[r²SCAN] ordered AlAs0.5Sb0.5(11-20) surface (space group R3m), 4.2 Å thick: EA = 3.63 eV
[r²SCAN] Al2InP2As (space group P3m1), S_P (next to 4 Al), sublattice concentration 1/8 (remark: doubtful): net spin magnetization integrated over the cell = 0.007 μ_B, max. atomic spin moment ms = 0.000 μ_B
[GGA-PBEsol] In4GaPAs4 (space group R3m), (11-20) surface, 6.3 Å film: EA = 4.63 eV
[GGA-PBE] MoWGe2Si2(010) surface (space group Cmmm), 4.0 Å thick: mean nearest-neighbour (NN) spacing = 2.564 angstrom, slab thickness between the outermost nuclei = 2.707 angstrom, minimum atomic pair distance r_min = 2.394 angstrom
[r2SCAN+D4] In2TeSe (space group R3m): ΔEf = -0.54 eV per atom
[LDA] GaIn2As3(11-20) surface (space group P3m1), 8.4 Å thick (remark: doubtful: it includes the strain energy of another functional's geometry): surface energy γ = 0.63 J m⁻²
[r2SCAN+D3(BJ)] GaInSeTe (space group R3m), Sb_Te, sublattice concentration 1/7: cell length a = 4.069 angstrom, lattice parameter c = 24.78 angstrom, ⟨dNN⟩ (dopant site, 3-fold coordination) = 2.611 angstrom, volumetric strain based on volume per atom = -0.939 %
[GGA-PBE] ordered Zr0.5Hf0.5O2(100) surface (space group I-4m2), 4.0 Å thick: surface energy γ = 0.79 J m⁻²
[GGA-PBEsol] Cd2HgS2Se (space group P3m1), neutral F interstitial, 24-atom cell (remark: doubtful): net spin magnetization integrated over the cell = 0.005 μ_B, max. atomic spin moment ms = 0.000 μ_B
[LDA] C54 titanium digermanide (space group Fddd), V_Ge^×, supercell of 36 atoms, under titanium-rich conditions: formation energy = 1.18 eV
[GGA-PBEsol] ilmenite-type LiNbO3 (space group R-3), Cd substituting for Li, 1 in 8: calculated widest gap in the density of states around EF = 3.567 eV, calculated energy gap between occupied and unoccupied states = 0.000 eV [observed: undoped LiNbO3 (trigonal, R3c): band gap 4.2 eV (single crystal)]
[GGA-PBE] indium (In) (space group R-3m), (11-20) face, 9.0 Å thick: work function = 3.64 eV [observed: In (I4/mmm): work function 4.1 eV]
[revPBE+D3(BJ)] Si3N4, (0001) film, about 7 Å thick, with As for the outermost N: EA = 3.90 eV
[GGA-PBE] NiMoP2 (space group P63/mmc): ΔEf = -0.60 eV per atom
[rVV10] 3R-NbS2 (space group R3m), sheet, 3 layers: electronic density of states near the Fermi level (within about 0.2 eV) = 0.976 states/eV per atom
[TPSS] GaBN2 (space group P3m1), V_B^×, cell size N_atoms = 36 (remark: doubtful: the moment doesn't fit the electron count, so bands are partly filled on this k-mesh): net spin magnetization integrated over the cell = 2.316 μ_B, max. atomic spin moment ms = 0.369 μ_B
[LDA] ZnHg4SeTe4(11-20) surface (space group R3m), 4.5 Å thick (remark: doubtful: it includes the strain energy of another functional's geometry): surface energy γ = 0.23 J m⁻²
[GGA-PBEsol] ordered In0.5Ga0.5Sb (space group P3m1) (remark: doubtful): Voigt–Reuss–Hill shear modulus = 24.14 GPa, Young's modulus (Voigt–Reuss–Hill average) = 61.62 GPa, elastic modulus C11 = 79.78 GPa, elastic modulus C12 = 30.96 GPa, elastic modulus C13 = 23.56 GPa, elastic modulus C33 = 98.53 GPa
[HSE06@PBE] Al2InAs3 (space group P3m1): calculated VBM–CBM gap = 1.56 eV
[LDA] lead(II) oxide (PbO) (space group P4/nmm), sheet, 1L nanosheet (remark: doubtful: it includes the strain energy of another functional's geometry): ΔEf = -1.26 eV per atom
[r²SCAN] Cr (space group Im-3m) (remark: doubtful): electronic density of states near the Fermi level (within about 0.4 eV) = 0.660 states/eV per atom, polarization-averaged intraband plasma energy = 7.221 eV, direction-averaged ρλ = 6.082 10⁻¹⁶ Ω m²
[HSE06+D3(BJ)] low quartz (silica), (10-10) face, 5.7 Å thick: calculated VBM–CBM gap = 5.14 eV [observed: bulk SiO2 (quartz, P3121): band gap 9.0 eV (approximate)]
[LAK] cesium strontium bromide (CsSrBr3) (space group Cm): mean atomic volume = 42.5 Å³ per atom
[r2SCAN+D3(BJ)] yttrium chloride (YCl3) (space group C2/m), sheet, 1L nanosheet: harmonic mean of the directional hole effective masses = 2.942 mₑ
[GGA-PBE] ordered Mg0.5Zn0.5O(11-20) surface (space group R-3m), 4.6 Å thick: ionisation energy = 4.35 eV
[HSE06@PBE] LiAgTaNbO6 (space group C2), neutral Nb interstitial, 30-atom cell: calculated widest gap in the density of states around EF = 2.097 eV, calculated energy gap between occupied and unoccupied states = 0.850 eV, net spin magnetization integrated over the cell = 0.993 μ_B, max. atomic spin moment ms = 0.423 μ_B
[SCAN] PtSnZr2Se8, sheet: EA = 5.08 eV
[GGA-PBE] RhO2 (space group P42/mnm), (001) surface, 6.2 Å film: mean nearest-neighbour (NN) spacing = 1.897 angstrom, slab thickness between the outermost nuclei = 4.792 angstrom, minimum atomic pair distance r_min = 1.875 angstrom
[PET-OMat-S (machine-learned potential)] Zn2Mg2Cd4Se3Te5 (space group Pm): ΔEf = -0.63 eV per atom
[GGA-PBEsol] Li2AuGa (space group F-43m), Si substituting for Ga, 1 in 8: substitution energy = 0.09 eV
[GGA-PBE] LaYO3 (space group P3m1), Ti substituting for Y, under -1.2% of biaxial strain in the (0001) plane, 16.7% Ti: calculated widest gap in the density of states around EF = 2.885 eV, calculated energy gap between occupied and unoccupied states = 0.309 eV
[LDA] Ga2AlN3 (space group P63mc), neutral N vacancy (next to 3 Al and 1 Ga), 36-atom cell, from the pure elements (remark: doubtful: it includes the strain energy of another functional's geometry): formation energy = 5.82 eV